Computed values

PbSO3 in P21/m, (010) surface, 5.3 Å film by HSE06@PBE => ionisation energy 6.95 eV
TiPdSi₂ in P2₁/m, (010)-oriented surface, film 3.5 angstroms in thickness by PBE => surface energy 1.33 J m-2
CuSn₄AuBi₄ in C2, (100)-oriented surface, film 9.9 angstroms in thickness by PBE => surface energy 0.32 J m-2
indium monotelluride in R3m, sheet, 2 layers thick by r²SCAN => directional harmonic mean hole mass ⟨1/m_h*⟩⁻¹ 1.084 m_0